crystal & space group & case & theory & remark & result \\
\hline
elemental silicon (Si) & - & nearest-neighbor Pt$_{\mathrm{Si}}$–C$_{\mathrm{Si}}$ pair, lowest formation energy configuration for each q & DD-r²SCAN & - & V$_{rel}$ (q = -1, E$_F$ = VBM) -27.4 Å^3; relaxation volume at charge -1, Fermi level at the bottom of the conduction band -24.7 Å^3; minimum dE_f/dε over defect orientations for biaxial tensile strain in the (001) plane, q = -1, E$_F$ at the VBM 187 meV/%; largest (most positive) strain derivative of the formation energy among defect orientations, (001) biaxial tension, charge state -1, Fermi level at the valence band maximum 268 meV/%; lowest slope of formation energy vs. tensile strain among defect orientations, uniaxial stress along [110], charge -1, Fermi level at the valence band maximum 47 meV/%; max. dE_f/dε over orientations (uniaxial stress ∥ [110], tensile ε > 0, q = -1, E$_F$ = E$_{VBM}$) 198 meV/% \\
step H$_2$* + Cl* → HCl* + H* on Al/Rh-terminated RhAl(110) at a pre-existing Cl coverage of 6.9 per nm² & - & slab cell with a surface area of 1.01 nm² & optB88-vdW//rev-vdW-DF2 & the same calculation in rev-vdW-DF2 missed its lab check on clean surfaces' barriers; an adsorbed state may be short-lived & transition-state energy relative to the separately adsorbed products 0.45 eV \\
amorphous Ga-Zn oxide (Ga:Zn = 2:1) & - & O atom (bonded to 2 Ga and 1 Zn; 3.84 Å from the defect) at an O vacancy holding one H (charge -1; as H on metal; the missing O was bonded to 3 Ga; nearest metals Ga at 1.5 Å, Ga at 1.7 Å, Ga at 2.1 Å, Zn at 3.6 Å and Ga at 3.6 Å) & LAK on r²SCAN geometries & such values missed their lab check; a learned potential made the glass; metals trap two of the electrons & nuclear quadrupole coupling constant C_Q of ¹⁷O 4.69 MHz \\
initially bare hexagonal La2O3(0001), after adsorbing 7.5 HCl per nm² & - & reaction HCl(g) → HCl(surface, split or whole), 1.20 nm² cell & RPBE//r²SCAN+rVV10 & not checked against measurements; a rebuilt layer, which a real surface needn't reach & cumulative average reaction energy up to this coverage, starting from zero -1.64 eV; interval-averaged reaction energy (coverage from 5.8/nm² to the current coverage) -2.43 eV \\
aluminium nitride (AlN) & - & nearest-neighbor Zr$_{\mathrm{Al}}$–Ca$_{\mathrm{Al}}$ pair, charge +1, spin 1/2, about C1 symmetry, nucleus: Al with 4 N at 1.85 to 1.90 Å, 1.9 Å from the atom with the most spin, the lower in isotropic coupling's size of 2 such & r²SCAN on HSE06 geometries & - & ²⁷Al C$_Q$ 5.24 MHz; net unpaired spin inside the atomic Voronoi polyhedron -0.006 electrons \\
the gas-phase ligand exchange ZrF4 + BCl3 → ZrClF3 + BCl2F & - & - & r²SCAN-D4//ωB97X-D3(BJ) & not checked against measurements & singlet TS enthalpy at 298 K with respect to the isolated reactants (step 2 of 2) -41.7 kJ/mol \\
zinc-blende GaP & F-43m & Si on Ga's site next to Si on Ga's site, charge +1, C2v symmetry, local vibrational mode: the 3rd highest of 6, shared by the defect's Si and Si & PBEsol at r²SCAN's lattice & - & harmonic mode frequency ω (64-site supercell, Brillouin zone sampled at one point) 443 cm⁻¹ \\
bare Cu2O(111) & - & reaction AlMe3 → AlMe2* + Me* (dissociative adsorption), A$_{cell}$ = 1.24 nm² & HSE06-D3(BJ)//r²SCAN+rVV10 & not checked against measurements; includes a rearrangement of the surface; the reference surface relaxed to a lower form & pre-reaction adsorption energy (negative = energetically favorable) -2.68 eV \\
germanium dangling bond with two Ge neighbors and one O neighbor, near the interface between Ge(001) and HfO$_2$ & - & 0.4 Å into the Ge from interface 2, the lower (001) face of Ge against HfO2, total charge 0, reaction: Ge-H → bare Ge + H in a nearby bond & RPBE & one path at one site in one model; not checked against measurements & forward reaction barrier 1.32 eV; reverse energy barrier 0.39 eV; reaction energy, ΔE 0.92 eV \\
dissociation of aqueous [Ce(C$_2$H$_7$O$_7$P$_2$)(H$_2$O)$_6$]²⁺ into [Ce(C$_2$H$_6$O$_7$P$_2$)(H$_2$O)$_6$]⁺ and H⁺ & - & ligand, in any protonation state: 1-hydroxyethane-1,1-diphosphonate & r²SCAN-D4/SMD//B3LYP-D4 with 12 explicit outer waters & the same calculation in ωB97M-V/SMD missed its lab check; the method's mean absolute error on like measurements is 2.6 log units; Ce's f orbital was held fixed, which can move it by several kJ/mol & pK_a at 25 °C -2.5 \\
Si dangling bond (backed by two Si and one Ge) with added O near the interface of SiO2 on Si0.5Ge0.5(001) strained to Si & - & Si$_{0.5}$Ge$_{0.5}$ side of interface 2, d = 0.8 Å & HISS & one site in one model; the site was built around H, so may be tight; a lower structure may be missing; the passivant also bonds to other atoms; not checked against measurements & passivation reaction energy relative to O$_2$ molecules, with the Fermi level at Si$_{0.5}$Ge$_{0.5}$ midgap (negative if exothermic) -3.41 eV; passivation reaction energy (negative if exothermic) from H2O, releasing H2 (Fermi level at mid-gap of Si0.5Ge0.5) -0.65 eV \\
the gas-phase reaction Hf(CH3O)(MeCp)2(CH3) + SiH3NHSiH3 → Hf(N(SiH3)2)(CH3O)(MeCp)2 + CH4 & - & second reactant: a molecular model of an imide bridge; surface modeled: silicon nitride & transition-state theory with Eckart tunneling on r²SCAN-D4//ωB97X-D3(BJ) & not checked against measurements & log10(k$_∞$/cm³ molecule⁻¹ s⁻¹) at 100 °C -26.8; log10(k$_∞$/cm³ molecule⁻¹ s⁻¹) at 200 °C -24.8; log10(k$_∞$/cm³ molecule⁻¹ s⁻¹) at 300 °C -23.4; log10(k$_∞$/cm³ molecule⁻¹ s⁻¹) at 400 °C -22.3 \\
Ti-doped Ge (Fd-3m, 3.12 at.% substitutional Ti, 1.4×10²¹ cm⁻³) & - & periodic arrangement of neutral dopant atoms, undoped bulk r2SCAN cell dimensions, without spin-orbit coupling, E$_{CBM}$ evaluated at L & TASK on r²SCAN geometries & not checked against measurements & CBM-referenced Gamma-valley energy of the dopant-free host -0.077 eV; Δ(E$_Γ$ − E$_c$) of the Γ conduction valley on doping 0.114 eV; CBM-referenced energy of the pristine host's conduction valley at 0.81 of the Γ→X path 0.439 eV \\
Mg3CdTe4 & P-43m & Ag on Cd's site, an ordered alloy & r²SCAN+rVV10 & - & no. of unpaired e⁻ (charge 0) 1; no. of unpaired e⁻ (charge -1) 0.0 \\
Pd at the [$\bar{1}$11] Σ13 (431) symmetric tilt grain boundary in fcc Cu & - & most stable solute configuration, Γ = 1/0.98 atoms/nm² & DFT (r2SCAN) & - & closest Pd-Cu separation at the solute atom 2.55 Å; QTAIM charge of the Pd solute -0.31 e; Voronoi cell volume of the Pd solute 14.3 Å^3 \\
gas-phase conversion of GeHI$_3$ to GeI$_4$ via protonolysis by HI with release of H$_2$ & - & - & ωB97X-D3(BJ) & - & distance between the newly bonded Ge and I atoms in the first product 2.47 Å; Mayer bond order between the newly bonded Ge and I atoms in the first product 1.08; charge on Ge in the first product from Hirshfeld population analysis 0.21 e; length of the hydrogen–hydrogen bond formed in the second reaction product 0.76 Å; Mayer bond order of the new H-H bond in the second product 1.00 \\
rutile (titanium(IV) oxide) & - & Rh$_{\mathrm{Ti}}$ defect, charge +2, spin 3/2, about C2 symmetry, nucleus: O with 1 Rh at 1.82 Å and 2 Ti at 2.19 to 2.20 Å, 1.82 Å from the atom with the most spin, mean of 2 alike & DD-PBE0 on HSE06 geometries & the ground state is unsure & isotropic hyperfine interaction with the oxygen-17 nucleus -10.1 MHz; axial component of the ¹⁷O hyperfine tensor, (A∥ − A$_{iso}$)/2 -17.4 MHz; quadrupolar coupling constant χ of oxygen-17 2.59 MHz; net unpaired spin inside the atomic Voronoi polyhedron 0.562 electrons \\
cubic nickel (Ni) & Fm$\bar{3}$m & I$_{\mathrm{i}}$ defect, ferromagnetic, I takes a site of Ni and pushes that atom out, under 1 bar each of HI and H2, if no compound forms & PBEsol on rescaled RPBE geometries & not checked against measurements; the lowest interstitial has a host atom off its site, which may take a high barrier to reach; in the undisturbed crystal it would dissolve less, bind to vacancies more strongly and perhaps move faster; the small cell strains the interstitial, raising its energy & log₁₀ solubility of I (I/host atomic ratio) at 100 °C -94.6; log₁₀ solubility of I (I/host atomic ratio) at 400 °C -54.1; log₁₀ solubility of I (I/host atomic ratio) at 800 °C -35.2 \\
orthorhombic Hf$_{0.5}$Zr$_{0.5}$O$_2$ sandwiched between two TiN(111) electrodes with 5.6 extra O/nm² & - & O atom (bonded to 2 Ti at 2.22 to 2.26 Å, 2 Hf at 2.26 Å and 1 La at 2.44 Å; bonded to the added La; 1.6 Å into the orthorhombic Hf0.5Zr0.5O2 from the electrode's outer plane that the polarization points towards) at La on Ti's site (0.3 Å outside the electrode's outer plane that the polarization points towards) in a stack & DFT (r2SCAN) & one small model of the interface; the oxide has a head-to-head domain wall & ground-state QTAIM charge of O -1.42 e; number of electrons gained by the core-ionized atom in bands within ~1 eV of E$_F$ -0.01 \\
amorphous InGaZnO4 of low density (5.24 g/cm³) & - & Zn atom (bonded to 3 O; to 4 O without the defect; 1.80 Å from the defect) at an O vacancy with one H 2.5 Å away (charge -1; as H on metal; the missing O was bonded to 2 In and 2 Zn; the metals nearest to the vacant site are In at 1.7 Å, Zn at 1.8 Å, In at 2.1 Å, Zn at 2.3 Å and Ga at 3.4 Å) & LAK on r²SCAN geometries & such values missed their lab check; a learned potential made the glass; it may ionize in a larger cell; metals trap two of the electrons, and in HSE06 such forms are almost never as stable as charge +1; the sign means little, as η is near 1 & QCC C_Q for Zn-67 27.1 MHz \\
N$_2$O* → N$_2$* + O* on Mo(110) precovered with 4.5 N(CH$_3$)$_2$/nm² & - & slab cell with a surface area of 1.12 nm² & harmonic transition-state theory on r²SCAN+rVV10//rev-vdW-DF2 & the same calculation in rev-vdW-DF2 missed its lab check on clean surfaces' barriers; the barrier may be far too high, as the path may not begin at the reactant's lowest pose; the barrier may be far too high, as the top wasn't joined to the reactant; any barrier to entering the layer is left out; no saddle, as the path falls straight to the products & log10 of the reactive uptake coefficient at 300 °C, excluding site blocking by the layer 0.0 \\
amorphous In-Zn-O with In:Zn = 1:3 & - & Zn atom (bonded to 4 O; to 5 O without the defect; 2.47 Å from the defect) at an O vacancy (charge +2; the missing O was bonded to 2 In and 2 Zn; nearest metals In at 2.4 Å, In at 2.5 Å, Zn at 2.5 Å, Zn at 2.9 Å and Zn at 2.9 Å) & DFT (r2SCAN) & such values missed their lab check; a learned potential made the glass; the sign means little, as η is near 1 & QCC C_Q for Zn-67 12.1 MHz; quadrupole asymmetry parameter η 0.94 \\
one Na adatom on freestanding perfect 1H-WSe$_2$ monolayer with the in-plane lattice expanded by 6% biaxially & - & at its landing site & r²SCAN+rVV10 & the spin state depends on the k-mesh & Na magnetic moment (Hirshfeld) 0.00 μ_B; total magnetic moment 1 μ_B \\
4H-SiC(0001), with one OH on each top Si atom & - & ordered monolayer of the silanetriol C12H12O3Si (O-H* + R-Si(OH)3 → O-Si(OH)2R* + H2O, R = biphenyl-4-yl), 4.88 molecules per nm², 2 per cell & rev-vdW-DF2 & not checked against measurements; on the hexagonally stacked one of this polytype's two terraces; the silanes aren't cross-linked; a packing that reacted further is lower, so the layer may not last & SAM formation energy per molecule vs the unfunctionalized surface and gas-phase precursor (negative if exothermic) 0.18 eV; grafting energy per unit area from the vapour onto the ungrafted surface (negative = favourable) 0.9 eV/nm² \\
the reaction CHOH* → HCO* + H* on Al-terminated Ni2Al3(10-11) & - & - & harmonic transition-state theory on optB88-vdW//rev-vdW-DF2 & the same calculation in rev-vdW-DF2 missed its lab check on barriers & log10 of the forward rate constant in s⁻¹ at 200 °C 7.6; log10 of the forward rate constant in s⁻¹ at 300 °C 8.5; log10 of the forward rate constant in s⁻¹ at 400 °C 9.2; 300 °C reverse rate constant per site at unit coverages, log10(k/s⁻¹) -6.8 \\
gallium monoarsenide (GaAs) & - & nearest-neighbor V$_{\mathrm{Ga}}$–S$_{\mathrm{As}}$ pair, charge 0, spin 1, about Cs symmetry, nucleus: As with 3 Ga at 2.44 to 2.47 Å, 3.61 Å from the atom with the most spin & DD-PBE0 on HSE06 geometries & the ground state is unsure & ⁷⁵As NQCC 43.5 MHz; net unpaired spin inside the atomic Voronoi polyhedron 0.242 electrons \\
Si-doped polar orthorhombic (Pca2_1) Hf$_{0.5}$Zr$_{0.5}$O$_2$ with Si on 6.25% of the cation sites and uncompensated vacancies on 1.56% of the O sites & - & no applied stress, one quasirandom Hf$_{15}$Zr$_{15}$Si$_2$O$_{63}$ supercell, single-domain homogeneous reversal, Pbcm-mediated, O crossing from one side of the cation planes to the other & DFT (r2SCAN) & not checked against measurements & polarisation switching barrier 197.5 meV per formula unit; energy of the switched state referenced to the as-built state, dopants staying on the same sites 1.2 meV per formula unit; spontaneous polarization P$_s$ (half the switched charge along c) 85.2 μC cm⁻² \\
SiH3 adsorbed on Si-terminated tetragonal MoSi2(112) precovered with 16.9 F per nm² & - & 1.24 nm² cell & rev-vdW-DF2 & the surface itself rearranges; the layer rearranges into a higher form than its reference, and a lower one may exist; the layer has a lower arrangement that the search missed; may include a further rebuilding of the surface & q$_{ads}$ (Bader) 0.35 e; ΔWF on adsorption -0.26 eV; largest harmonic frequency of the adsorbed species 2217 cm⁻¹ \\
isolated Ga atom on substrate-free 1T-HfSe$_2$ single layer with a cross-layer Se vacancy pair on nearest-neighbour top and bottom sites & - & - & r²SCAN+rVV10 & this method missed its lab check; the empty opening is metastable & E$_b$ at the lowest-energy site, relative to the free atom (positive = bound) 2.65 eV; formation energy at the most stable site, referenced to bulk Ga 0.38 eV; ΔE at the most stable site, relative to an adatom on the defect-free sheet -0.48 eV \\
reaction Rh(acac)(cod)* → Rh(cod)* + acac* on Rh(211) & - & acac: acetylacetonate, cod: 1,5-cyclooctadiene & RPBE//rev-vdW-DF2 & the barrier may be too low, as DFT didn't follow the whole path & activation energy from the adsorbed reactant 0.25 eV; apparent activation barrier, referenced to the gas-phase reactant 0.09 eV \\
O-precovered Ru(0001) (0.25 ML, hcp sites, 2×2) & - & N atom (bonded to 2 C and Hf, and to Ru of the surface; one of 2 alike) of intact adsorbed Hf(NEtMe)4, adsorbed at a surface density of 0.57 × 10¹⁴ per cm² & r²SCAN on r²SCAN+rVV10 geometries & - & ground-state QTAIM charge of N -1.18 e; Bader charge on core-ionised N, counting the hole's positive charge -1.18 e; Bader electrons gained by the adsorbate upon core-hole creation (overestimates the charge transfer) 0.57; range of initial-state N 1s core-level shifts among like atoms (max − min) 0.17 eV \\
gaseous SiI2 & - & name: diiodosilylene & binary-encounter-Bethe (BEB) theory on G0W0 levels//ωB97X-D3(BJ) & not checked against measurements & position of the maximum in the electron ionisation cross-section 51 eV \\